PBE+U predicts that TlCoTiO4 (Pnma) has a mean atomic volume of 13.6 Å³ per atom.
TPSS predicts that monoclinic CdO6Si2Sn (C2/c) (biaxially strained by +1.2% in the (001) plane) has a calculated lowest direct band-gap energy E_dir of 3.094 eV.
HSE06 gives an ultrathin sheet of Cl2NiO8 (+1% equibiaxial in-plane strain) a maximum local spin moment of 1.760 μ_B.
LDA gives an ultrathin sheet of HfSSe (remark: doubtful) an electron affinity (EA) of 5.24 eV.
PBEsol predicts that NiCoO2 (R-3m) (+1.5% biaxial strain in the (0001) plane) has a strain component in the direction normal to (0001) of -0.845 %.
PBEsol gives Hf2ZrTiO8 (Cm) (-3% biaxial strain in the (010) plane) a directional harmonic mean hole mass ⟨1/m_h*⟩⁻¹ of 2.469 mₑ, an E(ε) − E(0) of 28.87 meV atom⁻¹ and an avg. in-plane stress (+ = tension) of -12.03 GPa.
SevenNet-l3i5 (machine-learned potential) gives rhombohedral Ga2MgO4 (R3m) a mean atomic volume of 10.7 Å³ per atom.
HSE06@PBE predicts that trigonal C8GeSi7 (P3m1) has a calculated energy band gap of 2.78 eV.
HSE06@PBE predicts that alpha-Ge3N4 (under uniaxial strain of -2.25% in the [1-100] direction) has a calculated energy band gap of 3.86 eV.
rev-vdW-DF2 gives orthorhombic Pb4Ta3Zr3 (Amm2) (remark: doubtful: it includes the strain energy of another functional's geometry) a ΔE_f of 0.29 eV/atom.
HSEsol predicts that tetragonal S2TeZn3 (I-4m2) has a calculated lowest direct band-gap energy E_dir of 1.948 eV.
PBE predicts that monoclinic Cd2CuGeO4 (Cm) has a N(E) within ~0.2 eV of E_F of 0.311 states/eV per atom.